DFT results

Mg3Zr3Sc (Cmcm) by r²SCAN → average nearest-neighbor distance around Sc (CN = 12) 3.189 Å
La4ZrSc3Bi2Sb2 (C2) by r²SCAN → average nearest-neighbor distance around Sc (CN = 12) 3.350 Å, average nearest-neighbor distance around Zr (CN = 12) 3.349 Å